Computed values

With r2SCAN meta-GGA, we obtain for Sr3ScSn2O9 (space group P-3m1) a mean Bader charge on strontium atoms of 1.65 e, a mean Bader charge on scandium atoms of 2.10 e, a mean Bader charge on tin atoms of 2.60 e and a mean Bader charge on oxygen atoms of -1.36 e.
Calculations on Li3TbBi2 (space group P-3m1) with r2SCAN meta-GGA yield a mean Bader charge on lithium atoms of 0.86 e, a mean Bader charge on terbium atoms of 1.61 e and a mean Bader charge on bismuth atoms of -2.09 e.
With r2SCAN meta-GGA, we obtain for CsAuO2 (space group Cmcm) a mean Bader charge on cesium atoms of 0.88 e, a mean Bader charge on gold atoms of 1.06 e and a mean Bader charge on oxygen atoms of -0.97 e.
Calculations on Sc3BiPO (space group P2_1/m) with r2SCAN meta-GGA yield a mean Bader charge on scandium atoms of 1.69 e, a mean Bader charge on bismuth atoms of -1.69 e, a mean Bader charge on phosphorus atoms of -2.00 e and a mean Bader charge on oxygen atoms of -1.39 e.
Calculations on VNiRhPt (space group I-4m2) with r2SCAN meta-GGA yield a mean Bader charge on vanadium atoms of 1.33 e, a mean Bader charge on nickel atoms of 0.04 e, a mean Bader charge on rhodium atoms of -0.45 e and a mean Bader charge on platinum atoms of -0.93 e.
With r2SCAN meta-GGA, we obtain for SrCaSnN (space group Cmcm) a mean Bader charge on strontium atoms of 1.35 e, a mean Bader charge on calcium atoms of 1.39 e, a mean Bader charge on tin atoms of -0.74 e and a mean Bader charge on nitrogen atoms of -2.00 e.
With r2SCAN+U, we obtain for CsFeVF6 (space group Imma) a mean Bader charge on cesium atoms of 0.95 e, a mean Bader charge on iron atoms of 1.62 e, a mean Bader charge on vanadium atoms of 2.12 e and a mean Bader charge on fluorine atoms of -0.78 e.
Calculations on Sr2Pd7ZnP3 (space group I-4m2) with r2SCAN meta-GGA yield a mean Bader charge on strontium atoms of 1.41 e, a mean Bader charge on palladium atoms of -0.27 e, a mean Bader charge on zinc atoms of 0.52 e and a mean Bader charge on phosphorus atoms of -0.48 e.
With r2SCAN meta-GGA, we obtain for Y2Ru4Ge3P (space group P4mm) a mean Bader charge on yttrium atoms of 1.78 e, a mean Bader charge on ruthenium atoms of -0.59 e, a mean Bader charge on germanium atoms of -0.20 e and a mean Bader charge on phosphorus atoms of -0.59 e.
With r2SCAN meta-GGA, we obtain for TiPd6Cu2 (space group C2/m) a mean Bader charge on titanium atoms of 1.59 e, a mean Bader charge on palladium atoms of -0.31 e and a mean Bader charge on copper atoms of 0.13 e.
Calculations on Ca3Fe4Ge4 (space group I-43m) with r2SCAN meta-GGA yield a mean Bader charge on calcium atoms of 1.38 e, a mean Bader charge on iron atoms of 0.05 e and a mean Bader charge on germanium atoms of -1.09 e.
With r2SCAN meta-GGA, we obtain for ZrCrSi (space group P4/nmm) a mean Bader charge on zirconium atoms of 1.37 e, a mean Bader charge on chromium atoms of 0.36 e and a mean Bader charge on silicon atoms of -1.73 e.
Calculations on WOs3 (space group P6_3/mmc) with r2SCAN meta-GGA yield a mean Bader charge on tungsten atoms of 1.05 e and a mean Bader charge on osmium atoms of -0.35 e.
Calculations on ZnTiAs2O6 (space group Cm) with r2SCAN meta-GGA yield a mean Bader charge on zinc atoms of 1.39 e, a mean Bader charge on titanium atoms of 2.33 e, a mean Bader charge on arsenic atoms of 1.81 e and a mean Bader charge on oxygen atoms of -1.22 e.
Calculations on CsDyZnSe3 (space group Cmcm) with r2SCAN+rVV10 yield a mean Bader charge on cesium atoms of 0.81 e, a mean Bader charge on dysprosium atoms of 1.89 e, a mean Bader charge on zinc atoms of 0.73 e and a mean Bader charge on selenium atoms of -1.14 e.
With r2SCAN meta-GGA, we obtain for BaAu3In (space group Cmcm) a mean Bader charge on barium atoms of 1.36 e, a mean Bader charge on gold atoms of -0.69 e and a mean Bader charge on indium atoms of 0.71 e.
Calculations on Sr2YHfAs4 (space group P2/m) with r2SCAN+rVV10 yield a mean Bader charge on strontium atoms of 1.40 e, a mean Bader charge on yttrium atoms of 1.79 e, a mean Bader charge on hafnium atoms of 1.88 e and a mean Bader charge on arsenic atoms of -1.62 e.
With r2SCAN meta-GGA, we obtain for Ba2Cu2AlF12 (space group P-1) a mean Bader charge on barium atoms of 1.77 e, a mean Bader charge on copper atoms of 1.60 e, a mean Bader charge on aluminum atoms of 2.64 e and a mean Bader charge on fluorine atoms of -0.78 e.
Calculations on Rb2HgZn3F12 (space group P21/m) with r2SCAN meta-GGA yield a mean Bader charge on rubidium atoms of 0.93 e, a mean Bader charge on mercury atoms of 1.54 e, a mean Bader charge on zinc atoms of 1.64 e and a mean Bader charge on fluorine atoms of -0.69 e.
With r2SCAN meta-GGA, we obtain for CuNb(PO4)2 (space group P2_1/m) a mean Bader charge on copper atoms of 0.93 e, a mean Bader charge on niobium atoms of 2.85 e, a mean Bader charge on phosphorus atoms of 3.87 e and a mean Bader charge on oxygen atoms of -1.44 e.
With r2SCAN meta-GGA, we obtain for La2Pd4AgGa3 (space group P-4m2) a mean Bader charge on lanthanum atoms of 1.62 e, a mean Bader charge on palladium atoms of -0.85 e, a mean Bader charge on silver atoms of -0.26 e and a mean Bader charge on gallium atoms of 0.14 e.
Calculations on C12H14CdN4O7S (space group Cc) with r2SCAN+rVV10 yield a mean Bader charge on cadmium atoms of 1.32 e, a mean Bader charge on carbon atoms of 0.16 e, a mean Bader charge on oxygen atoms of -0.67 e, a mean Bader charge on nitrogen atoms of -0.21 e, a mean Bader charge on hydrogen atoms of 0.17 e and a mean Bader charge on sulfur atoms of 0.01 e.
Calculations on La4Cu3Ge (space group Pmm2) with r2SCAN meta-GGA yield a mean Bader charge on lanthanum atoms of 1.15 e, a mean Bader charge on copper atoms of -1.04 e and a mean Bader charge on germanium atoms of -1.47 e.
With r2SCAN+U, we obtain for KUPuCl6 (space group P-31c) a mean Bader charge on potassium atoms of 0.89 e, a mean Bader charge on uranium atoms of 2.10 e, a mean Bader charge on plutonium atoms of 1.63 e and a mean Bader charge on chlorine atoms of -0.77 e.
With r2SCAN+U, we obtain for RbCeHg2I8 (space group P-1) a mean Bader charge on rubidium atoms of 0.86 e, a mean Bader charge on cerium atoms of 1.86 e, a mean Bader charge on mercury atoms of 0.48 e and a mean Bader charge on iodine atoms of -0.46 e.
Calculations on TiCrSi (space group Pnma) with r2SCAN meta-GGA yield a mean Bader charge on titanium atoms of 1.29 e, a mean Bader charge on chromium atoms of 0.24 e and a mean Bader charge on silicon atoms of -1.53 e.
Calculations on PuTeO5 (space group Pbcm) with r2SCAN+rVV10 yield a mean Bader charge on plutonium atoms of 2.78 e, a mean Bader charge on tellurium atoms of 2.49 e and a mean Bader charge on oxygen atoms of -1.05 e.
Calculations on Ca2HfMoO6 (space group P2_1/c) with r2SCAN+U yield a mean Bader charge on calcium atoms of 1.60 e, a mean Bader charge on hafnium atoms of 2.66 e, a mean Bader charge on molybdenum atoms of 2.36 e and a mean Bader charge on oxygen atoms of -1.37 e.
Calculations on C3H10N2O5 (space group Pna2_1) with r2SCAN+rVV10 yield a mean Bader charge on carbon atoms of 1.33 e, a mean Bader charge on hydrogen atoms of 0.48 e, a mean Bader charge on oxygen atoms of -1.27 e and a mean Bader charge on nitrogen atoms of -1.21 e.
Calculations on W6AlGe (space group Pm-3) with r2SCAN meta-GGA yield a mean Bader charge on tungsten atoms of -0.21 e, a mean Bader charge on aluminum atoms of 1.81 e and a mean Bader charge on germanium atoms of -0.55 e.
Calculations on LaZnAl2 (space group Pnma) with r2SCAN meta-GGA yield a mean Bader charge on lanthanum atoms of 1.39 e, a mean Bader charge on zinc atoms of -1.52 e and a mean Bader charge on aluminum atoms of 0.06 e.
Calculations on K3Ag3HgCl8 (space group R-3m) with r2SCAN+rVV10 yield a mean Bader charge on potassium atoms of 0.84 e, a mean Bader charge on silver atoms of 0.62 e, a mean Bader charge on mercury atoms of 0.92 e and a mean Bader charge on chlorine atoms of -0.67 e.